r2SCAN meta-GGA run on Ga5InP5Sb (P3m1) finished: density ρ = 4.553 g/cc, average nearest-neighbor distance = 2.400 angstrom, length of lattice vector a = 3.974 angstrom, c-axis length = 19.74 angstrom, mean distance between the phosphorus site and the 4 closest atoms = 2.424 angstrom
r2SCAN meta-GGA run on ZrHf3CN3 (Pm-3m), (110)-plane biaxial strain: -0.8% finished: density ρ = 11.98 g/cc, average nearest-neighbor distance = 2.266 angstrom, min. Hf–1NN distance = 2.266 angstrom, maximum distance from Hf to its first-shell neighbors = 2.281 angstrom, ε_⊥ (normal to the (110) plane) = 0.476 %
r2SCAN meta-GGA run on Sc2O2Te (P-3m1) finished: density ρ = 5.184 g/cc, average nearest-neighbor distance = 2.293 angstrom, length of lattice vector a = 3.669 angstrom, c-axis length = 6.858 angstrom, mean distance between the tellurium site and the 6 closest atoms = 3.008 angstrom
rVV10 run on SnS2 (I4/mmm) finished: density ρ = 4.660 g/cc, average nearest-neighbor distance = 2.771 angstrom, length of lattice vector a = 3.816 angstrom, c-axis length = 17.89 angstrom, average first-shell bond length around the S site = 2.769 angstrom; vs experiment: SnS2 (P-3m1): density 4.49 g/cm³
r2SCAN meta-GGA run on MoNbCSn (P-3m1) finished: density ρ = 8.674 g/cc, average nearest-neighbor distance = 2.351 angstrom, length of lattice vector a = 3.217 angstrom, c-axis length = 13.65 angstrom, mean distance between the molybdenum site and the 3 closest atoms = 2.144 angstrom
r2SCAN meta-GGA run on Ba3CaAg4Sn4 (C2) finished: density ρ = 6.518 g/cc, average nearest-neighbor distance = 3.040 angstrom, length of lattice vector a = 9.486 angstrom, unit-cell edge length b = 8.575 angstrom, c-axis length = 9.476 angstrom, ∠(a, c) of the conventional cell = 116.1 °
r2SCAN meta-GGA run on In2SbSe (P4/mmm) finished: density ρ = 6.739 g/cc, average nearest-neighbor distance = 2.960 angstrom, length of lattice vector a = 4.232 angstrom, c-axis length = 5.920 angstrom, mean distance between the selenium site and the 6 closest atoms = 2.982 angstrom
r2SCAN meta-GGA run on Bi2RbNaO4 (C2) finished: density ρ = 6.060 g/cc, average nearest-neighbor distance = 2.201 angstrom, length of lattice vector a = 7.676 angstrom, unit-cell edge length b = 9.044 angstrom, c-axis length = 5.858 angstrom, ∠(a, c) of the conventional cell = 127.3 °
HSE06 hybrid DFT run on CdAg2GeS2Se2 (Fmm2) finished: density ρ = 5.195 g/cc, average nearest-neighbor distance = 2.393 angstrom, length of lattice vector a = 8.040 angstrom, unit-cell edge length b = 8.255 angstrom, c-axis length = 12.00 angstrom, mean distance between the germanium site and the 4 closest atoms = 2.303 angstrom
r2SCAN meta-GGA run on Ta5NbC3 (Cm) finished: density ρ = 13.79 g/cc, average nearest-neighbor distance = 2.179 angstrom, length of lattice vector a = 5.407 angstrom, unit-cell edge length b = 9.369 angstrom, c-axis length = 4.915 angstrom, ∠(a, c) of the conventional cell = 90.18 °
r2SCAN meta-GGA run on Pt2La4Si5Ge (Fmm2) finished: density ρ = 7.211 g/cc, average nearest-neighbor distance = 2.673 angstrom, length of lattice vector a = 8.466 angstrom, unit-cell edge length b = 8.758 angstrom, c-axis length = 14.40 angstrom, avg. distance from Ge to its 3 NNs = 2.488 angstrom
r2SCAN meta-GGA run on InGaBAs3 (Cm) finished: density ρ = 5.536 g/cc, average nearest-neighbor distance = 2.249 angstrom, length of lattice vector a = 12.93 angstrom, unit-cell edge length b = 3.849 angstrom, c-axis length = 5.621 angstrom, ∠(a, c) of the conventional cell = 115.7 °
r2SCAN meta-GGA run on Zr2CS (R3m) finished: density ρ = 6.069 g/cc, average nearest-neighbor distance = 2.408 angstrom, length of lattice vector a = 3.410 angstrom, c-axis length = 18.46 angstrom, mean distance between the zirconium site and the 3 closest atoms = 2.329 angstrom; vs experiment: Zr2CS (P63/mmc): density 6.2 g/cm³ (theoretical density from lattice parameters)
r2SCAN meta-GGA run on AlZn3Cd2 (R-3m) finished: density ρ = 7.048 g/cc, average nearest-neighbor distance = 2.716 angstrom, length of lattice vector a = 5.007 angstrom, c-axis length = 14.58 angstrom, mean distance between the cadmium site and the 16 closest atoms = 3.165 angstrom
r2SCAN meta-GGA run on GaCuSrBa (R3m) finished: density ρ = 4.135 g/cc, average nearest-neighbor distance = 2.931 angstrom, length of lattice vector a = 4.420 angstrom, c-axis length = 25.51 angstrom, mean distance between the copper site and the 3 closest atoms = 2.552 angstrom
r2SCAN meta-GGA run on MoRe2Ti (Fm-3m) finished: density ρ = 14.23 g/cc, average nearest-neighbor distance = 2.694 angstrom, length of lattice vector a = 6.223 angstrom, mean distance between the rhenium site and the 8 closest atoms = 2.694 angstrom